Computed values

r²SCAN gives ZnO [Pnma, No. 62] a nearest-neighbour bond length d(Zn–O) of 1.94 Å.
r²SCAN gives YMg3Pt12 [P4/mmm, No. 123] a nearest-neighbour bond length d(Mg–Pt) of 2.77 Å, a shortest Pt–Pt bond length of 2.77 Å and a nearest-neighbour bond length d(Y–Pt) of 2.81 Å.